{"compound": "SiO2(101) (α-cristobalite, 4.9 single silanols/nm²)", "system": "band of the O-H stretch of OH bonded to Hf (the 3rd highest in wavenumber of 3 such; one mode per cell) at the reacting site before the step Hf-O-H* + HfCl4 → Hf-O-HfCl3* + HCl (earlier: HfCl4 binds at O-H and loses Cl as HCl, then H2O replaces the grafted group's Cl with OH, releasing HCl (three times)), 1.6 nm² per periodic cell", "method": "rev-vdW-DF2", "mean length of the stretching bonds [Å]": 0.973}
{"compound": "Si(111), with one H on each top Si atom", "system": "band of the symmetric C-H stretch of CH3 bonded to N (3 modes per cell) at the reacting site after the step Si-H* + Hf(NEtMe)4 → Si-Hf(NEtMe)3* + HNEtMe, 1.2 nm² cell", "method": "rev-vdW-DF2", "remark": "the product may have lower forms", "mean length of the stretching bonds [Å]": 1.109}